DFT results

Q: What does HSE06 hybrid DFT give for a gold interstitial defect (Auᵢ) in alpha-quartz silicon dioxide (charge +2, spin 1/2, about C2 symmetry, nucleus: O with 2 Si at 1.64 to 1.66 Å, 2.47 Å from the atom with the most spin, mean of 2 alike)?
A: The isotropic ¹⁷O hyperfine coupling a is -30.1 MHz, the axial ¹⁷O hyperfine coupling b (A∥ = a + 2b) is -13.3 MHz, the net spin on the atom (in its Voronoi cell) is 0.074 electrons, the net s spin on the atom (in its PAW sphere) is 0.004 electrons and the net p spin on the atom (in its PAW sphere) is 0.065 electrons.